Task: estimate the DFT (PBEsol) result for gallium at the aluminum position (Ga_Al) (next to 6 Al, 2 Pt and 6 Ru) in Ru3PtAl4 (space group Pmmm, No. 47) (1/16 substitution).
Answer: substitutional energy 0.71 eV

Q: What does r2SCAN meta-GGA give for the (110) CdSnBi2 surface (space group I-42d, No. 122) (slab thickness = 4.7 Å)?
A: The average nearest-neighbor distance ⟨dNN⟩ is 2.843 angstrom, the extent of the slab's atomic coordinates along the surface normal is 3.506 angstrom and the minimum interatomic distance is 2.825 angstrom.

Task: estimate the r2SCAN meta-GGA result for a (001) film of MgScNi (about 8 Å thick (on the ordered crystal's own axes), with In for the outermost Mg).
Answer: calculated bandgap 0.00 eV

Task: estimate the MACE-MPA-0 (machine-learned potential) result for Zr6SnBi2 (space group P-62m).
Answer: bulk modulus 102 GPa